Simulation summary

Task: estimate the r²SCAN+rVV10 result for MgZn2Te3 [Cc].
Answer: r2SCAN phonon thermal conductivity in the a direction at 300 K from Boltzmann transport theory 12.10 W/mK, lattice thermal conductivity along the b axis at 300 K (BTE, r2SCAN) 11.03 W/mK, c-axis lattice thermal conductivity at 300 K from the Boltzmann transport equation with r2SCAN 11.95 W/mK, phonon mean free path at 50% cumulative lattice thermal conductivity at 300 K (BTE, r2SCAN) 355.3 nm, average lattice thermal conductivity κ_L at 300 K without isotope scattering (Boltzmann transport equation, r2SCAN) 11.90 W/mK and 4ph scattering rate Γ_4ph normalised by the total rate for heat-carrying modes at 300 K (BTE with r2SCAN force constants) 22.0 %